Calculated properties

amorphous Ga-Zn-O with Ga:Zn = 5:1, O atom (bonded to 2 Ga and 1 Zn; 3.15 Å from the defect) at interstitial H (charge -1; as a hydroxyl; nearest metals Ga at 2.3 Å, Ga at 2.3 Å, Zn at 3.0 Å, Ga at 3.0 Å and Ga at 3.1 Å) / HSE06 on r²SCAN geometries (remark: such values missed their lab check; a learned potential made the glass; the structure isn't a minimum in HSE06; metals trap two of the electrons) / quadrupole coupling C_Q of ¹⁷O: 5.22 MHz
amorphous InGaZnO_x (In/Ga/Zn molar ratio 1/3/6), O atom (bonded to 1 Ga and 3 Zn at 1.93 to 2.07 Å), quenched structure 7, no defects / DFT-r2SCAN (remark: such values missed their lab check; a learned potential made the glass) / quadrupole coupling C_Q of ¹⁷O: 1.19 MHz / field-gradient asymmetry η: 0.14
amorphous In-Ga-O with In:Ga = 1:5, O atom (bonded to 1 In and 2 Ga; 3.61 Å from the defect) at an O vacancy with two H 3.9 and 4.1 Å away (charge 0; as two H on metals; the missing O was bonded to 3 Ga; the metals nearest to the vacant site are Ga at 2.1 Å, Ga at 2.1 Å, Ga at 2.8 Å, Ga at 2.9 Å and Ga at 2.9 Å) / LAK on r²SCAN geometries (remark: such values missed their lab check; a learned potential made the glass; includes a lasting rearrangement of the glass) / quadrupole coupling C_Q of ¹⁷O: 4.61 MHz
amorphous Ga-Zn-O with Ga:Zn = 1:1, O atom (bonded to 1 Ga and 3 Zn at 1.81 to 2.28 Å), quenched structure 6, no defects / DFT-r2SCAN (remark: such values missed their lab check; a learned potential made the glass; the sign means little, as η is near 1) / quadrupole coupling C_Q of ¹⁷O: -4.25 MHz / field-gradient asymmetry η: 0.97
amorphous InGaZnO_x (In/Ga/Zn molar ratio 3/2/1), O atom (bonded to 3 In and 1 Zn; 2.48 Å from the defect) at an O vacancy (charge +2; the missing O was bonded to 1 In, 1 Ga and 2 Zn; nearest metals Ga at 2.3 Å, Zn at 2.3 Å, Zn at 2.5 Å, In at 2.6 Å and Zn at 3.1 Å) / LAK on r²SCAN geometries (remark: such values missed their lab check; a learned potential made the glass) / quadrupole coupling C_Q of ¹⁷O: -1.83 MHz
amorphous In-Zn oxide (In:Zn = 1:2), O atom (bonded to 2 In and 2 Zn; 2.87 Å from the defect) at an O vacancy with two H 4.1 and 4.2 Å away (charge 0; as two H on metals; the missing O was bonded to 4 In; the metals nearest to the vacant site are In at 2.3 Å, In at 2.6 Å, In at 2.6 Å, In at 2.8 Å and Zn at 3.0 Å) / DFT-r2SCAN (remark: such values missed their lab check; a learned potential made the glass; the sign means little, as η is near 1) / quadrupole coupling C_Q of ¹⁷O: -2.61 MHz / field-gradient asymmetry η: 0.98
amorphous In-Ga-Zn oxide (In:Ga:Zn = 3:1:1), O atom (bonded to 2 In and 2 Zn; 2.51 Å from the defect) at an O vacancy with one H 2.9 Å away (charge -1; as H on metal; the missing O was bonded to 2 In, 1 Ga and 1 Zn; the metals nearest to the vacant site are In at 1.4 Å, Ga at 1.7 Å, In at 2.5 Å, Zn at 2.5 Å and In at 3.6 Å) / HSE06 on r²SCAN geometries (remark: such values missed their lab check; a learned potential made the glass; metals trap two of the electrons, and in HSE06 such forms are almost never as stable as charge +1) / quadrupole coupling C_Q of ¹⁷O: 2.16 MHz
amorphous Ga-Zn-O with Ga:Zn = 1:2, O atom (bonded to 2 Ga and 2 Zn at 1.88 to 2.08 Å), quenched structure 6, no defects / HSE06 on r²SCAN geometries (remark: such values missed their lab check; a learned potential made the glass) / quadrupole coupling C_Q of ¹⁷O: -2.37 MHz
amorphous In-Zn-O with In:Zn = 1:5, O atom (bonded to 4 Zn at 1.94 to 2.00 Å), quenched structure 6, no defects / HSE06 on r²SCAN geometries (remark: such values missed their lab check; a learned potential made the glass) / quadrupole coupling C_Q of ¹⁷O: 1.54 MHz
Ga2O3 in the amorphous state, O atom (bonded to 3 Ga at 1.85 to 1.89 Å) (the higher in coupling of 2 such), quenched structure 7, no defects / HSE06 on r²SCAN geometries (remark: such values missed their lab check; a learned potential made the glass) / quadrupole coupling C_Q of ¹⁷O: 5.89 MHz
amorphous In-Ga-Zn oxide (In:Ga:Zn = 1:1:4), O atom (bonded to 1 Ga and 2 Zn at 1.83 to 1.96 Å) (the higher in coupling of 2 such), defect-free, quenched sample 5 / HSE06 on r²SCAN geometries (remark: such values missed their lab check; a learned potential made the glass) / quadrupole coupling C_Q of ¹⁷O: 5.32 MHz
amorphous InGaZnO_x (In/Ga/Zn molar ratio 1/4/1), O atom (bonded to 1 In, 2 Ga and 1 Zn; 2.53 Å from the defect) at an O vacancy holding one H (charge -1; as H on metal; the missing O was bonded to 1 In and 2 Ga; nearest metals In at 1.7 Å, Ga at 1.9 Å, Ga at 1.9 Å, Ga at 3.2 Å and Ga at 3.6 Å) / DFT-r2SCAN (remark: such values missed their lab check; a learned potential made the glass; metals trap two of the electrons, and in HSE06 such forms are almost never as stable as charge +1) / quadrupole coupling C_Q of ¹⁷O: -3.47 MHz / field-gradient asymmetry η: 0.48
amorphous InGaZnO_x (In/Ga/Zn molar ratio 4/1/1), O atom (bonded to 4 In; 3.48 Å from the defect) at an O vacancy (charge 0; the missing O was bonded to 4 In; nearest metals In at 1.9 Å, In at 2.2 Å, In at 2.3 Å, In at 2.7 Å and In at 3.9 Å) / LAK on r²SCAN geometries (remark: such values missed their lab check; a learned potential made the glass) / quadrupole coupling C_Q of ¹⁷O: -3.36 MHz
amorphous Ga-Zn-O with Ga:Zn = 2:1, O atom (bonded to 2 Ga and 1 Zn; 2.85 Å from the defect) at interstitial H (charge -1; as H on metal; nearest metals Zn at 1.7 Å, Zn at 1.7 Å, Ga at 2.5 Å, Ga at 3.1 Å and Ga at 3.3 Å) / HSE06 on r²SCAN geometries (remark: such values missed their lab check; a learned potential made the glass; usually not the lowest form at this charge; includes a lasting rearrangement of the glass) / quadrupole coupling C_Q of ¹⁷O: 5.86 MHz
amorphous In2O3, O atom (bonded to 4 In at 2.16 to 2.36 Å), defect-free, quenched sample 6 / HSE06 on r²SCAN geometries (remark: such values missed their lab check; a learned potential made the glass) / quadrupole coupling C_Q of ¹⁷O: -2.90 MHz
amorphous InGaZnO4 (cooled at 3 K/ps), O atom (bonded to 2 In and 2 Zn; 3.20 Å from the defect) at interstitial H (charge +1; as a hydroxyl; nearest metals Ga at 2.2 Å, Zn at 2.4 Å, Zn at 2.4 Å, Zn at 2.5 Å and In at 2.7 Å) / DFT-r2SCAN (remark: such values missed their lab check; a learned potential made the glass) / quadrupole coupling C_Q of ¹⁷O: 2.34 MHz / field-gradient asymmetry η: 0.56
amorphous In-Zn oxide (In:Zn = 5:1), O atom (bonded to 4 In; to 3 In without the defect; 3.66 Å from the defect) at interstitial H (charge -1; as a hydroxyl; nearest metals In at 2.4 Å, In at 2.7 Å, In at 2.8 Å, In at 2.8 Å and Zn at 3.2 Å) / HSE06 on r²SCAN geometries (remark: such values missed their lab check; a learned potential made the glass; it may ionize in a larger cell; metals trap two of the electrons, and in HSE06 such forms are almost never as stable as charge +1; includes a lasting rearrangement of the glass) / quadrupole coupling C_Q of ¹⁷O: -0.87 MHz
amorphous Ga-Zn oxide (Ga:Zn = 1:5), O atom (bonded to 4 Zn; 3.16 Å from the defect) at an O vacancy (charge 0; the missing O was bonded to 1 Ga and 3 Zn; nearest metals Zn at 1.5 Å, Zn at 1.6 Å, Zn at 1.6 Å, Ga at 2.6 Å and Zn at 3.2 Å) / HSE06 on r²SCAN geometries (remark: such values missed their lab check; a learned potential made the glass) / quadrupole coupling C_Q of ¹⁷O: -2.13 MHz
amorphous In-Ga-Zn oxide (In:Ga:Zn = 1:3:2), O atom (bonded to 1 In and 2 Ga; 3.75 Å from the defect) at interstitial H (charge +1; as a hydroxyl; nearest metals Ga at 2.4 Å, In at 2.5 Å, In at 2.5 Å, Zn at 2.7 Å and Ga at 2.9 Å) / DFT-r2SCAN (remark: such values missed their lab check; a learned potential made the glass) / quadrupole coupling C_Q of ¹⁷O: 5.19 MHz / field-gradient asymmetry η: 0.46
amorphous InGaZnO_x (In/Ga/Zn molar ratio 2/3/1), O atom (bonded to 2 Ga and 1 Zn at 1.82 to 2.04 Å), quenched structure 6, no defects / DFT-r2SCAN (remark: such values missed their lab check; a learned potential made the glass) / quadrupole coupling C_Q of ¹⁷O: 5.54 MHz / field-gradient asymmetry η: 0.15
amorphous InGaZnO_x (In/Ga/Zn molar ratio 5/1/3), O atom (bonded to 3 In and 1 Ga; to 2 In and 1 Ga without the defect; 3.52 Å from the defect) at interstitial H (charge -1; as a hydroxyl; nearest metals Zn at 2.6 Å, Zn at 2.6 Å, In at 2.6 Å, In at 2.6 Å and Ga at 2.7 Å) / HSE06 on r²SCAN geometries (remark: such values missed their lab check; a learned potential made the glass; metals trap two of the electrons, and in HSE06 such forms are almost never as stable as charge +1; includes a lasting rearrangement of the glass; the sign means little, as η is near 1) / quadrupole coupling C_Q of ¹⁷O: -2.99 MHz
amorphous In-Ga-O with In:Ga = 3:1, O atom (bonded to 4 In; 2.85 Å from the defect) at interstitial H (charge -1; as H on metal; nearest metals In at 1.8 Å, Ga at 2.1 Å, In at 2.7 Å, In at 2.9 Å and In at 3.3 Å) / DFT-r2SCAN (remark: such values missed their lab check; a learned potential made the glass; usually not the lowest form at this charge) / quadrupole coupling C_Q of ¹⁷O: -1.85 MHz / field-gradient asymmetry η: 0.69
amorphous In-Zn-O with In:Zn = 2:1, O atom (bonded to 3 In; to 3 In and 1 Zn without the defect; 2.40 Å from the defect) at an O vacancy (charge +2; the missing O was bonded to 4 In; nearest metals In at 2.3 Å, In at 2.4 Å, In at 2.5 Å, In at 2.8 Å and Zn at 3.4 Å) / LAK on r²SCAN geometries (remark: such values missed their lab check; a learned potential made the glass) / quadrupole coupling C_Q of ¹⁷O: 4.39 MHz
amorphous InGaZnO_x (In/Ga/Zn molar ratio 1/2/1), O atom (bonded to 1 In, 1 Ga and 1 Zn; 2.73 Å from the defect) at an O vacancy holding one H (charge +1; as H on metal; the missing O was bonded to 2 Ga and 1 Zn; nearest metals Ga at 1.7 Å, Zn at 2.2 Å, Ga at 2.9 Å, Ga at 3.0 Å and Zn at 3.3 Å) / HSE06 on r²SCAN geometries (remark: such values missed their lab check; a learned potential made the glass; includes a lasting rearrangement of the glass) / quadrupole coupling C_Q of ¹⁷O: 5.94 MHz